First-principles data

The reaction O-H* + SnI4 → O-SnI3* + HI (first ligand exchange) on α-cristobalite SiO₂(101) with a single-silanol surface concentration of 4.9 × 10¹⁴ cm⁻² (simulation cell of area 1.63 nm²) was studied in transition-state theory on rev-vdW-DF2//r2SCAN+rVV10 (remark: r2SCAN+rVV10 missed its lab check on barriers), where its log10 of the rate constant of crossing the barrier in s⁻¹ (from the adsorbed state, 300 °C) equals 2.4 and its log10 of the rate constant of crossing the barrier in s⁻¹ (from the adsorbed state, 400 °C) equals 3.7.
The reaction Mg* + 2 HCl(g) + N2H4(g) → Mg vacancy holding 2 H + MgCl2(N2H4)(g) at a top Mg atom (originally bonded to 5 O) on bare (100) facet of MgO (cell area 1.41 nm²) was studied in rev-vdW-DF2//r2SCAN+rVV10 (remark: not checked against measurements), where its overall reaction energy per atom removed equals -0.23 eV.
The ligand transfer O* + CCl4 → O-CCl3* + Cl*, which hands Cl to a top Y atom (originally bonded to 5 O) on pristine bixbyite Y₂O₃(111) surface (cell area 1.94 nm²) was studied in r2SCAN+rVV10 (remark: not checked against measurements), where its adsorption energy before reaction (negative if bound) equals -1.01 eV.
Within rev-vdW-DF2, Ta(CH₃O)₄* → Ta(CH₃O)₃* + CH₃O* on TaN(101̄1) (ε phase, N-term.) (remark: this method missed its lab check) is found to have an activation barrier from the adsorbed reactant of 0.67 eV.